{"formula": "CaMgSb2", "sg": "Pmmn", "case": "(100) surface, 10.9 Å film", "xc": "r²SCAN", "E_vac − EF [eV]": 4.1}
{"formula": "ZrAg2", "sg": "I4/mmm, tetragonal", "case": "(100) face, 5.3 Å slab", "xc": "DFT-LDA", "E_vac − EF [eV]": 4.0}
{"formula": "Sr2NiGe2", "sg": "C2/m", "case": "(010) surface, 8.6 Å film", "xc": "SG4", "E_vac − EF [eV]": 3.0}
{"formula": "Sc2ZrN3", "sg": "P-3m1, trigonal", "case": "(10-10) face, 11.0 Å slab", "xc": "r²SCAN", "E_vac − EF [eV]": 3.9}
{"formula": "Mg3Ir2Ag", "sg": "P4/mmm, tetragonal", "case": "(110) face, 9.0 Å slab", "xc": "r²SCAN", "E_vac − EF [eV]": 4.3}
{"formula": "TaFeSi", "sg": "Pnma, orthorhombic", "case": "(100) face, 6.1 Å slab", "xc": "PBEsol+SOC", "remark": "doubtful: the result may owe much to the strain of another method's geometry", "E_vac − EF [eV]": 4.9}
{"formula": "Ti2MoGe6", "sg": "C222, orthorhombic", "case": "(001) face, 6.7 Å slab", "xc": "HSE12", "E_vac − EF [eV]": 4.1}
{"formula": "Rh2Si", "sg": "Pnma, orthorhombic", "case": "(100) face, 5.4 Å slab", "xc": "GGA-PBEsol", "E_vac − EF [eV]": 4.5}
{"formula": "CuBr2", "sg": "C2/m", "case": "sheet, 1 layer", "xc": "DFT-LDA", "E_vac − EF [eV]": 6.2}
{"formula": "Zr3C2N", "case": "(10-10) film, thickness ≈ 8 Å, indexed as {211} in the underlying cubic cell, Si substituted for the outermost C", "xc": "GGA-PBEsol", "E_vac − EF [eV]": 4.3}
{"formula": "Sr2AuIn3", "sg": "Cm, monoclinic", "case": "(010) face, 4.9 Å slab", "xc": "r2SCAN+SOC", "E_vac − EF [eV]": 3.3}
{"formula": "CrCuAl", "sg": "P4/nmm, tetragonal", "case": "(110) face, 8.3 Å slab", "xc": "HSE", "E_vac − EF [eV]": 5.0}
{"formula": "ZrAg4", "case": "(001) film, thickness ≈ 14 Å, indexed as {110} in the underlying cubic cell, Au substituted for the outermost Ag", "xc": "r²SCAN", "E_vac − EF [eV]": 3.9}
{"formula": "Ta2Mo2CN", "sg": "P-3m1, trigonal", "case": "(11-20) face, 9.3 Å slab", "xc": "optB88-vdW", "E_vac − EF [eV]": 4.0}
{"formula": "RuCuAl4", "sg": "P4/mmm", "case": "(101) surface, 13.4 Å film", "xc": "r²SCAN", "E_vac − EF [eV]": 4.3}
{"formula": "RhPd", "case": "(0001) film, approximately 9 Å in thickness, {0001}-oriented in the parent hexagonal frame, gold in place of the outermost palladium", "xc": "r²SCAN", "E_vac − EF [eV]": 5.1}
{"formula": "CoTi2Ge2", "sg": "P4/mbm, tetragonal", "case": "(100) face, 12.1 Å slab", "xc": "r²SCAN", "E_vac − EF [eV]": 4.0}
{"formula": "Ti7Rh", "sg": "Immm, orthorhombic", "case": "(010) face, 11.2 Å slab", "xc": "r2SCAN+D3(BJ)+SOC", "E_vac − EF [eV]": 4.4}
{"formula": "rock-salt NpN", "case": "(001) face, 9.6 Å slab", "xc": "GGA-PBEsol", "E_vac − EF [eV]": 2.5}
{"formula": "CrCo5Al4", "sg": "P4/mmm, tetragonal", "case": "(110) face, 8.0 Å slab", "xc": "GGA-PBEsol", "E_vac − EF [eV]": 4.9}
{"formula": "Au8AgIn2", "sg": "Immm, orthorhombic", "case": "(001) face, 5.9 Å slab", "xc": "GGA-PBEsol", "remark": "doubtful", "E_vac − EF [eV]": 4.8}
{"formula": "Hf3CuC", "sg": "Cmcm", "case": "(110) surface, 6.3 Å film", "xc": "GGA-PBEsol", "E_vac − EF [eV]": 3.2}
{"formula": "Ti2Nb2CN3", "sg": "P4/mmm, tetragonal", "case": "(110) face, 6.5 Å slab", "xc": "HISS", "E_vac − EF [eV]": 2.8}
{"formula": "Pd5AuAl6", "sg": "P2/m, monoclinic", "case": "(001) face, 6.5 Å slab", "xc": "GGA-PBEsol", "E_vac − EF [eV]": 4.7}